| Crystal | Space group | System | Functional | Remark | Result |
|---|---|---|---|---|---|
| monoclinic Fe₂IrRh₃Pt₃ | Cm | (010) plane strained biaxially by +1.5%, remaining dimensions unchanged | SevenNet-l3i5 (machine-learned potential) | not the ground state | E_strain 8.861 meV atom⁻¹; ⟨σ_∥⟩ (tension positive) 6.381 GPa |
| VMo5Ge2 | P-4m2 | - | r2SCAN | - | volume per atom 14.8 A^3/atom |
| In6Al3GaP10 | Pm | -1.5% biaxial strain in the (100) plane | HSE06 | - | longest center-to-vertex distance in the Ga coordination polyhedron 2.450 Å; lattice strain Δd/d_0 of the (100) planes 0.944 % |
| orthorhombic Co₆Ga₅Ge | Cmmm | without spin polarization | LDA | - | D(E) averaged from about 0.4 eV below to about 0.4 eV above E_F 0.717 states/eV per atom |
| Rh4NiCu5 | P3m1 | - | PBEsol | - | net magnetic moment μ 0.11 μ_B/atom |
| ZrNbGe | I4/mmm | - | r2SCAN | - | D(E) averaged from about 0.2 eV below to about 0.2 eV above E_F 0.458 states/eV per atom |
| monoclinic VSnPtS₆ | Cm | - | rev-vdW-DF2 | - | formation energy -0.60 eV per atom |
| monoclinic PtIrGeSi | Pm | -0.75% (010) biaxial strain | PET-OMAD-S (machine-learned potential) | - | volume per atom 15.0 A^3/atom |
| tetragonal MoRu₄Cu | I422 | - | PET-OMat-S (machine-learned potential) | - | volume per atom 14.4 A^3/atom |
| trigonal SnPt₂SSe₅ | P3m1 | -1.2% (0001) biaxial strain | HSE06+D3 | - | calculated direct band gap 1.528 eV; E_strain 3.643 meV atom⁻¹; ⟨σ_∥⟩ (tension positive) -2.116 GPa |
| orthorhombic Ba₄Zr₄O₁₁ | Amm2 | - | HSE06 | doubtful | volume per atom 15.5 A^3/atom |
| Hf2ZrSn2S10 | P-3m1 | on the lattice of Hf2ZrSn2Se10 | HSE06+D3(BJ) | - | calculated direct band gap 2.459 eV |
| tetragonal CaZr₂Mo | P4/mmm | - | r2SCAN | - | volume per atom 25.4 A^3/atom |
| rhombohedral Ga₂AlB₂N₅ | R3m | under an applied pressure of 3 GPa | PET-OMat-S (machine-learned potential) | - | volume per atom 9.1 A^3/atom |
| tetragonal Hf₄Pd | I4/mmm | - | r2SCAN | - | volume per atom 20.5 A^3/atom |
| orthorhombic TaPtSi | Pnma | (001) plane strained biaxially by +1.5%, remaining dimensions unchanged | r2SCAN | - | D(E) averaged from about 0.4 eV below to about 0.4 eV above E_F 0.486 states/eV per atom; ⟨σ_∥⟩ (tension positive) 7.367 GPa |